Formula, Symmetry, Case, Functional, Result
K2LiYI6, Fm-3m, -, WC, lowest optical phonon frequency at Γ (imaginary shown as negative) -33.64 cm^-1
YHfAs, "P4/nmm, no. 129", -, HSE, lowest optical phonon frequency at Γ (imaginary shown as negative) 109.9 cm^-1
AuGaTe₂, "P1, no. 1", +1% biaxial strain parallel to (001), PET-OMat-S+D3(BJ) (machine-learned potential), lowest optical phonon frequency at Γ (imaginary shown as negative) 26.49 cm^-1
Ni₂GeO₄, "Fd-3m, no. 227", -2% biaxial strain parallel to (001), HSE, lowest optical phonon frequency at Γ (imaginary shown as negative) 164.1 cm^-1
LaAu4, I4/mmm, -, PET-OMat-S (machine-learned potential), lowest optical phonon frequency at Γ (imaginary shown as negative) 20.60 cm^-1
Ba2Nb2O7, C2/m, at 16 GPa, r²SCAN, lowest optical phonon frequency at Γ (imaginary shown as negative) -32.90 cm^-1
CdZn4Se4Te, R3m, "+1.6% biaxial strain in the (11-20) plane, other dimensions held", r²SCAN, lowest optical phonon frequency at Γ (imaginary shown as negative) 27.65 cm^-1
Ga₃AlN₃Sb, "Amm2, no. 38", -, r²SCAN, lowest optical phonon frequency at Γ (imaginary shown as negative) 58.10 cm^-1
zinc-blende BAs, -, uniaxially strained by +3% along [001], HSE, lowest optical phonon frequency at Γ (imaginary shown as negative) 701.7 cm^-1
Cd3Sn2SeTe4, I4mm, -, PET-OMAD-S (machine-learned potential), lowest optical phonon frequency at Γ (imaginary shown as negative) -44.35 cm^-1
AsSeBr, "P2₁/m, no. 11", -, PET-MAD-S 1.6+D3(BJ) (machine-learned potential), lowest optical phonon frequency at Γ (imaginary shown as negative) 48.39 cm^-1
MgAu₂ZnAl, "P3m1, no. 156", -, PET-MAD-S 1.6 (machine-learned potential), lowest optical phonon frequency at Γ (imaginary shown as negative) 70.42 cm^-1
Sc2PdCu, P4/mmm, -, optB88-vdW, lowest optical phonon frequency at Γ (imaginary shown as negative) 101.2 cm^-1
Hg3ZnSe4, R3m, -1% biaxial strain in the (11-20) plane, GGA-PBEsol, lowest optical phonon frequency at Γ (imaginary shown as negative) 18.32 cm^-1
HfSnO4, C2/c, +0.75% biaxial strain in the (100) plane, GGA-PBEsol, lowest optical phonon frequency at Γ (imaginary shown as negative) 107.2 cm^-1; average high-frequency dielectric constant 5.049; n∞ (orientational average) 2.247
Ti₂Rh, "I4/mmm, no. 139", "-3.6% (001) biaxial strain, out-of-plane dimension fixed", SG4, lowest optical phonon frequency at Γ (imaginary shown as negative) 207.5 cm^-1
Zr₂TiAu, "P4/mmm, no. 123", -, GGA-PBEsol, lowest optical phonon frequency at Γ (imaginary shown as negative) 91.22 cm^-1; basal-plane resistivity due to electron-phonon scattering at 300 K 48.83 micro-ohm cm; phonon-limited electrical resistivity ρc at 300 K 111.5 micro-ohm cm; electron-phonon coupling strength λ 0.696; mean free path le of conduction electrons at 300 K 2.840 nm
Pt₃TeS₃Se₂, "P3m1, no. 156", -, rVV10, lowest optical phonon frequency at Γ (imaginary shown as negative) 30.18 cm^-1
mazorite (Ba₃P₂O₈), -, -, GGA-PBEsol, "lowest optical phonon frequency at Γ (imaginary shown as negative) 59.57 cm^-1; average κL at 300 K 1.621 W/(m·K); κ_lat ⊥ c at 300 K 1.465 W/(m·K); κL,c(300 K) 1.933 W/(m·K); average lattice thermal conductivity of the isotopically pure crystal at 300 K 1.625 W/(m·K)"
FeCoAl2, Fm-3m, at 5 GPa, BEEF-vdW, lowest optical phonon frequency at Γ (imaginary shown as negative) 253.8 cm^-1
MgGa₂Se₄, "Fd-3m, no. 227", at the lattice parameters of MgSc₂Se₄, HSE, lowest optical phonon frequency at Γ (imaginary shown as negative) 52.69 cm^-1
Nb₃C₂, "P4/mbm, no. 127", -, MACE-MPA-0 (machine-learned potential), lowest optical phonon frequency at Γ (imaginary shown as negative) 116.5 cm^-1
CsZn₄BiAs₂, "P4/mmm, no. 123", 1.5 GPa, GGA-PBEsol, lowest optical phonon frequency at Γ (imaginary shown as negative) -36.59 cm^-1
Mg₂CuSn, "F-43m, no. 216", -, PET-MAD-S 1.6 (machine-learned potential), lowest optical phonon frequency at Γ (imaginary shown as negative) 56.02 cm^-1
WMoCuAl9, P312, -, GGA-PBEsol, lowest optical phonon frequency at Γ (imaginary shown as negative) 99.82 cm^-1
K₂PbCl₆, "P-3m1, no. 164", -, GGA-PBEsol, lowest optical phonon frequency at Γ (imaginary shown as negative) -51.26 cm^-1
NaH₂N, "P-42₁m, no. 113", -1.5% biaxial strain parallel to (001), r2SCAN+D3(BJ), lowest optical phonon frequency at Γ (imaginary shown as negative) 149.2 cm^-1
KTe, Pbam, -2.4% biaxial strain in the (001) plane, GGA-PBEsol, lowest optical phonon frequency at Γ (imaginary shown as negative) 10.14 cm^-1
Y2NiZn, P4/mmm, -, MACE-MPA-0 (machine-learned potential), lowest optical phonon frequency at Γ (imaginary shown as negative) 77.12 cm^-1
Sr2SeS2, C2/m, -, r2SCAN+D4, lowest optical phonon frequency at Γ (imaginary shown as negative) 40.40 cm^-1; average high-frequency dielectric constant 5.742; n∞ (orientational average) 2.396
In₃Ga₂As₄Sb, "R3m, no. 160", 3 GPa, optPBE-vdW, lowest optical phonon frequency at Γ (imaginary shown as negative) 22.23 cm^-1
MnFeZn₄, "P4/mmm, no. 123", -, HSE, lowest optical phonon frequency at Γ (imaginary shown as negative) 78.83 cm^-1